Simulation summary

Crystal	Case	Method	Remark	log10(reaction probability per collision from the gas) at 300 °C, site blocking by the layer ignored
reaction HI* → H* + I* on Mo(110) precovered with 1.7 PhEt per nm²	1.75 nm² cell, PhEt: ethylbenzene	harmonic transition-state theory on rev-vdW-DF2	this method missed its lab check on clean surfaces' barriers; the search may have missed a lower arrangement of the layer; any barrier to entering the layer is left out; the saddle is mainly another motion than the bond's breaking	0.0